Crystal	Method	Remark	Log10 of an upper bound on the high-pressure rate constant in s⁻¹ (200 °C)	Log10 of an upper bound on the high-pressure rate constant in s⁻¹ (300 °C)	Log10 of an upper bound on the high-pressure rate constant in s⁻¹ (400 °C)
gas-phase reaction GaH2Me → GaHMe + H	a collision-limit estimate on CCSD(T)//PBE0-D3(BJ)	not checked against measurements	-20.4	-13.8	-9.2
the gas-phase reaction SiH2Cl2 → SiHCl2 + H	a collision-limit estimate on PBE0-D3(BJ)	not checked against measurements	-22.9	-15.9	-11.0